[r2SCAN meta-GGA] La3ZrSb5 in P63/mcm, neutral La-site vacancy (V_La), supercell size: 36 atoms: density of states within about 0.4 eV of the Fermi energy = 0.418 states/eV per atom
[r2SCAN meta-GGA] EuAuAs in P63/mmc, Ge atom occupying an As lattice site (Ge_As), 1 out of 8: density of states within about 0.4 eV of the Fermi energy = 2.418 states/eV per atom, spin polarisation near the Fermi level = 97.09 %, total spin magnetic moment of the cell = 55.21 μB, maximum local spin moment = 6.880 μB
[OFR2] LaPdCuZn in R3m, Al atom occupying a Zn lattice site (Al_Zn), 1 out of 8: density of states within about 0.4 eV of the Fermi energy = 0.603 states/eV per atom
[AM05] MgHfNi4 in F-43m, neutral Ni-on-Mg antisite, 24-atom cell: density of states within about 0.4 eV of the Fermi energy = 0.792 states/eV per atom
[DFT-LDA] TaCoAl5 in P4/mmm, Ir atom occupying a Co lattice site (Ir_Co), 1 out of 4: density of states within about 0.4 eV of the Fermi energy = 0.483 states/eV per atom
[DFT-LDA] K2ScRuO6 in Fm-3m, Ba atom occupying a K lattice site (Ba_K), 1 out of 8: density of states within about 0.4 eV of the Fermi energy = 0.411 states/eV per atom
[r2SCAN meta-GGA] BaPdZnSb2 in Cmme: density of states within about 0.4 eV of the Fermi energy = 0.276 states/eV per atom
[DFT (PBEsol)] Mg5Ag5Zn2 in C2/m, neutral Mg-site vacancy (V_Mg) (site 2 of 3), supercell size: 36 atoms: density of states within about 0.4 eV of the Fermi energy = 0.311 states/eV per atom